Simulation summary

(11-20) rhombohedral Cu4NaSb2 surface (space group R-3m), 8.6 Å film by DFT-PBE => density of states within about 0.2 eV of the Fermi level 0.421 states/eV per atom
(110) tetragonal Al2CuRu surface (space group P4/mmm), 4.3 Å film by DFT-PBE => density of states within about 0.2 eV of the Fermi level 0.629 states/eV per atom
MoAs (space group P63/mmc), (11-20) surface, 8.3 Å film by DFT-PBEsol => density of states within about 0.2 eV of the Fermi level 0.665 states/eV per atom
(0001) trigonal TaGeSi surface (space group P3212), 13.4 Å film by DFT-PBE => density of states within about 0.2 eV of the Fermi level 0.628 states/eV per atom
Pt2GeSi, (010)-cut slab, about 12 Å thick (on the ordered crystal's own axes) by DFT-PBEsol => density of states within about 0.2 eV of the Fermi level 0.442 states/eV per atom
rhombohedral NbSTe (space group R3m), isolated sheet, 3 layers by DFT-PBEsol => density of states within about 0.2 eV of the Fermi level 1.068 states/eV per atom
rhombohedral NiMnTe2 (space group R3m) by DFT (LDA) => density of states within about 0.2 eV of the Fermi level 0.473 states/eV per atom, mean Fermi velocity 4.247 10⁵ m/s, spin polarisation near the Fermi level 33.47 %, largest spin moment on one atom 3.694 μB
RuNiAl2 (space group P4/mmm), (110) surface, 8.4 Å film by DFT-r2SCAN => density of states within about 0.2 eV of the Fermi level 0.489 states/eV per atom
(11-20) rhombohedral Al4AgCo surface (space group R-3m), 8.3 Å film by DFT-PBE => density of states within about 0.2 eV of the Fermi level 0.526 states/eV per atom
lanthanum trialuminide (LaAl3), (0001)-cut slab, about 9 Å thick, with Au for the outermost Al by DFT-PBEsol => density of states within about 0.2 eV of the Fermi level 0.645 states/eV per atom
(001) pyrite-type copper diselenide surface, 12.1 Å film by DFT (LDA) => density of states within about 0.2 eV of the Fermi level 0.559 states/eV per atom
Ni3In2Bi2 (space group C2/m), (001) surface, 5.2 Å film by DFT-PBE (remark: doubtful) => density of states within about 0.2 eV of the Fermi level 0.797 states/eV per atom
C54-titanium disilicide by DFT-PBEsol => density of states within about 0.2 eV of the Fermi level 0.364 states/eV per atom
(0001) trigonal Ir2Ru surface (space group P-3m1), 20.1 Å film by DFT-PBE => density of states within about 0.2 eV of the Fermi level 1.024 states/eV per atom
Mo (space group Im-3m) by PW91 => density of states within about 0.2 eV of the Fermi level 0.622 states/eV per atom, mean Fermi velocity 8.061 10⁵ m/s
tetragonal HfCeN2 (space group P4/mmm) by DFT-PBEsol => density of states within about 0.2 eV of the Fermi level 0.692 states/eV per atom, mean Fermi velocity 4.111 10⁵ m/s
Zr2SiGe (space group P21/m), (010) surface, 7.7 Å film by DFT-r2SCAN => density of states within about 0.2 eV of the Fermi level 0.454 states/eV per atom
D022 TaPd3 (space group I4/mmm), (100) surface, 3.9 Å film by DFT-PBE => density of states within about 0.2 eV of the Fermi level 1.176 states/eV per atom
monoclinic PdTa2Se6 (space group C2/m), isolated sheet, 1 layer by vdW-DF-cx => density of states within about 0.2 eV of the Fermi level 0.132 states/eV per atom
CoNiSi4 (space group R-3m), (11-20) surface, 5.7 Å film by DFT-r2SCAN => density of states within about 0.2 eV of the Fermi level 0.540 states/eV per atom
cubic lanthanum hexaboride (LaB6) (space group Pm-3m), (110) surface plane, 11.7 Å film by DFT (LDA) => density of states within about 0.2 eV of the Fermi level 0.217 states/eV per atom
(10-11) rhombohedral Sn4As3 surface (space group R-3m), 7.0 Å film by DFT-PBEsol (remark: doubtful) => density of states within about 0.2 eV of the Fermi level 0.284 states/eV per atom
WVO4 (space group Cmmm), (010) surface, 10.1 Å film by DFT (LDA) => density of states within about 0.2 eV of the Fermi level 0.555 states/eV per atom
(100) monoclinic PtCoGeSi surface (space group P21), 8.9 Å film by DFT-PBEsol => density of states within about 0.2 eV of the Fermi level 0.299 states/eV per atom